DFT results

With GGA-PBEsol, we obtain for random substitution of silicon by chlorine in NiSi$_{2}$ (nickel disilicide) [Fm$\bar{3}$m, #225] (18% of Si sites, equivalent to 12.1 per 100 total lattice sites) (remark: the lattice partly rebuilt itself on relaxing; a cell changed shape, which a film might not allow) a d$_{min}$(Cl–Cl) of 2.81 Å, a closest Cl···Ni contact of 2.10 Å, a closest Cl···Si contact of 2.13 Å, a d$_{min}$(Ni–Ni) of 2.51 Å, a closest Ni···Si contact of 2.12 Å and a d$_{min}$(Si–Si) of 2.31 Å.
With GGA-PBEsol, we obtain for random substitution of molybdenum by chlorine in Mo (molybdenum) [Im$\bar{3}$m, #229] (concentration of 12.0 per 100 host sites) (remark: many defects may have changed form on relaxing) a d$_{min}$(Cl–Cl) of 2.63 Å, a closest Cl···Mo contact of 2.31 Å and a d$_{min}$(Mo–Mo) of 2.48 Å.